At the r2SCAN level, Hf5Pt3 [P-4m2] (+3% uniaxial strain along [001]) shows a N(E) within ~0.2 eV of E$_F$ of 0.675 states/eV per atom, a strain energy of 13.65 meV/atom and a uniaxial tensile stress (negative in compression) of 7.497 GPa.
At the PBEsol level, Hf$_2$C [P-31m, trigonal] (on the lattice of Nb2C) shows a minimum optical phonon frequency ω$_{min}$ at the Γ point (imaginary modes negative) of 65.32 1/cm.